Calculated properties

Formula; Symmetry; Theory; Result
AmBa2CaO6; P21/c; r2SCAN; "sizes of spin moments (with spin-orbit coupling, Am) 2.93 μB; net spin moment (with spin-orbit coupling) 2.87 μB per formula unit"
PuS6Sb2Tl3; P-1; r²SCAN+rVV10; sizes of spin moments (with spin-orbit coupling, Pu) 4.53 μB